DFT results

Compound; Space group; Case; Functional; Remark; Surface energy [J/m²]
Zr2Co2Al; Immm; (010) surface, 10.4 Å film; SevenNet-l3i5 (machine-learned potential); -; 2.01
Cu2SiSe4; I-42m; (101) surface, 18.9 Å film; WC; doubtful: it includes the strain energy of another functional's geometry; 0.37